{"compound": "CuInO3SSr2", "space_group": "#129", "system": "face: (0 0 1)", "method": "PBEsol", "area-weighted mean surface energy from the Wulff construction [J/m^2]": 0.68, "equilibrium morphology flatness": 1, "crystal elongation from the Wulff construction": 1.17, "degree of sphericity of the equilibrium crystal habit": 0.89, "ΔEf (5 nm particle) [eV/atom]": -1.789, "area fraction of {001} facets in the Wulff shape [%]": 7.4}
{"compound": "AgCu3Ga4Te8", "space_group": "P1", "method": "r2SCAN+rVV10", "Wulff area fraction of the main facet family [%]": 16, "degree of sphericity of the equilibrium crystal habit": 0.92}
{"compound": "Ga2HgSe2", "space_group": "#166", "method": "r2SCAN+D4", "remark": "with spin-orbit coupling", "E_hull (compound itself excluded from the hull) [meV atom⁻¹]": 56}
{"compound": "Nb4Sb2VZn (1 1 0)", "space_group": "#140", "method": "r2SCAN", "surface energy γ [J/m^2]": 1.57}
{"compound": "CaHISe", "space_group": "#186", "method": "the RPA on parting layers (on PBEsol's orbitals, with r2SCAN+rVV10's spacing and relaxation)", "exfoliation energy in the random phase approximation [meV/Å²]": 10.3}
{"compound": "Cu2O(SeO3)", "space_group": "P21/c", "method": "r2SCAN", "formation energy from the elements [eV/atom]": -0.79}
{"compound": "Na2O4SiZn", "space_group": "#7", "method": "HSE06", "calculated Eg^dir [eV]": 5.30}
{"compound": "N11Nd3Si6", "space_group": "#100", "method": "r2SCAN", "remark": "4f moments left out", "net magnetic moment μ [μB per atom]": 0.00}